zircon-type ZrSiO$_{4}$, interstitial H atom (H$_\text{i}$), at the lowest point of the migration energy curve by r2SCAN (remark: not checked against measurements) -> minimum principal component of the elastic dipole tensor, charge state +1, Fermi level at the valence band maximum (positive for expansion) -0.3 eV, intermediate principal component of the defect elastic dipole in charge state +1, Fermi energy at the valence-band maximum, positive for a defect that expands the host 2.2 eV, largest principal elastic dipole component, q = +1, Fermi level referenced to and set at the VBM (positive sign for lattice dilation) 5.9 eV
gallium nitride (GaN), Li–O complex (Li$_\text{Ga}$–O$_\text{N}$), most stable geometry for each charge state by HSE06 (remark: not checked against measurements) -> P$_{min}$ (q = 0), lowest principal value of the elastic dipole tensor P$_{ij}$ (P > 0 for expansion) -0.6 eV, second-largest principal component of the elastic dipole tensor for charge state 0 (positive if the defect expands the lattice) 3.3 eV, P$_{1}$ in the 0 charge state (elastic dipole principal values ordered P$_{1}$ ≥ P$_{2}$ ≥ P$_{3}$, positive for dilatation of the crystal) 3.8 eV
rutile tin dioxide (P4$_{2}$/mnm), Cu on the Sn site (Cu$_\text{Sn}$), most stable geometry for each charge state by HSEsol (remark: the spin is unsure; the supercell may bias an open shell's anisotropy; not checked against measurements) -> P$_{min}$ (q = 0), lowest principal value of the elastic dipole tensor P$_{ij}$ (P > 0 for expansion) -9.7 eV, second-largest principal component of the elastic dipole tensor for charge state 0 (positive if the defect expands the lattice) -6.7 eV, P$_{1}$ in the 0 charge state (elastic dipole principal values ordered P$_{1}$ ≥ P$_{2}$ ≥ P$_{3}$, positive for dilatation of the crystal) -2.3 eV
IGZO (InGaZnO$_{4}$) (P2/m), W–vacancy complex (W$_\text{In}$–Vac$_\text{In}$), ordered cation arrangement, most stable geometry at each charge q by HSE06 (remark: the supercell may bias an open shell's anisotropy; not checked against measurements) -> minimum principal component of the elastic dipole tensor, charge state +1, Fermi level at the valence band maximum (positive for expansion) -6.4 eV, intermediate principal component of the defect elastic dipole in charge state +1, Fermi energy at the valence-band maximum, positive for a defect that expands the host -3.4 eV, largest principal elastic dipole component, q = +1, Fermi level referenced to and set at the VBM (positive sign for lattice dilation) 10.9 eV
quartz (silica) (P3$_{2}$21), interstitial Au atom (Au$_\text{i}$), most stable geometry for each charge state by DD-r²SCAN (remark: the supercell may bias an open shell's anisotropy; not checked against measurements) -> minimum principal component of the elastic dipole tensor, charge state +2, Fermi level at the valence band maximum (positive for expansion) -0.6 eV, intermediate principal component of the defect elastic dipole in charge state +2, Fermi energy at the valence-band maximum, positive for a defect that expands the host 0.7 eV, largest principal elastic dipole component, q = +2, Fermi level referenced to and set at the VBM (positive sign for lattice dilation) 5.9 eV
anatase (titanium dioxide), interstitial Al atom (Al$_\text{i}$), at the lowest point of the migration energy curve by r2SCAN (remark: not checked against measurements) -> minimum principal component of the elastic dipole tensor, charge state +3, Fermi level at the valence band maximum (positive for expansion) 10.7 eV, intermediate principal component of the defect elastic dipole in charge state +3, Fermi energy at the valence-band maximum, positive for a defect that expands the host 14.9 eV, largest principal elastic dipole component, q = +3, Fermi level referenced to and set at the VBM (positive sign for lattice dilation) 16.4 eV
silicon (Si), C–Cl complex (C$_\text{Si}$–Cl$_\text{i}$), most stable geometry for each charge state by r2SCAN -> minimum principal component of the elastic dipole tensor, charge state +1, Fermi level at the valence band maximum (positive for expansion) -10.2 eV, intermediate principal component of the defect elastic dipole in charge state +1, Fermi energy at the valence-band maximum, positive for a defect that expands the host -9.0 eV, largest principal elastic dipole component, q = +1, Fermi level referenced to and set at the VBM (positive sign for lattice dilation) 12.8 eV
3C-silicon carbide (F$\bar{4}$3m), Fe on the Si site (Fe$_\text{Si}$), most stable geometry for each charge state by DD-r²SCAN (remark: not checked against measurements) -> P$_{min}$ (q = 0), lowest principal value of the elastic dipole tensor P$_{ij}$ (P > 0 for expansion) -0.1 eV, second-largest principal component of the elastic dipole tensor for charge state 0 (positive if the defect expands the lattice) 7.4 eV, P$_{1}$ in the 0 charge state (elastic dipole principal values ordered P$_{1}$ ≥ P$_{2}$ ≥ P$_{3}$, positive for dilatation of the crystal) 7.4 eV
beta-Ga2O3 (C2/m), Pd on Ga's site, in its lowest form at each charge by r2SCAN (remark: not checked against measurements) -> minimum principal component of the elastic dipole tensor, charge state +1, Fermi level at the valence band maximum (positive for expansion) 0.5 eV, intermediate principal component of the defect elastic dipole in charge state +1, Fermi energy at the valence-band maximum, positive for a defect that expands the host 2.8 eV, largest principal elastic dipole component, q = +1, Fermi level referenced to and set at the VBM (positive sign for lattice dilation) 3.1 eV
monoclinic hafnia (P2$_{1}$/c), N–vacancy complex (N$_\text{O}$–Vac$_\text{O}$), most stable geometry for each charge state by DD-r²SCAN (remark: the supercell may bias an open shell's anisotropy; not checked against measurements) -> P$_{min}$ (q = 0), lowest principal value of the elastic dipole tensor P$_{ij}$ (P > 0 for expansion) -1.1 eV, second-largest principal component of the elastic dipole tensor for charge state 0 (positive if the defect expands the lattice) -0.4 eV, P$_{1}$ in the 0 charge state (elastic dipole principal values ordered P$_{1}$ ≥ P$_{2}$ ≥ P$_{3}$, positive for dilatation of the crystal) 1.8 eV
hafnium silicate (HfSiO$_{4}$) (I4$_{1}$/amd), Mn on the Hf site (Mn$_\text{Hf}$), most stable geometry for each charge state by DD-r²SCAN (remark: the supercell may bias an open shell's anisotropy; not checked against measurements) -> P$_{min}$ (q = 0), lowest principal value of the elastic dipole tensor P$_{ij}$ (P > 0 for expansion) -13.3 eV, second-largest principal component of the elastic dipole tensor for charge state 0 (positive if the defect expands the lattice) -12.2 eV, P$_{1}$ in the 0 charge state (elastic dipole principal values ordered P$_{1}$ ≥ P$_{2}$ ≥ P$_{3}$, positive for dilatation of the crystal) -0.2 eV
zinc blende Si$_{0.5}$Ge$_{0.5}$, interstitial Au atom (Au$_\text{i}$), chemically ordered alloy, most stable configuration on the diffusion path by HSE06 (remark: a rival form or path lies close; not checked against measurements) -> minimum principal component of the elastic dipole tensor, charge state -1, Fermi level at the valence band maximum (positive for expansion) 6.4 eV, intermediate principal component of the defect elastic dipole in charge state -1, Fermi energy at the valence-band maximum, positive for a defect that expands the host 6.4 eV, largest principal elastic dipole component, q = -1, Fermi level referenced to and set at the VBM (positive sign for lattice dilation) 16.9 eV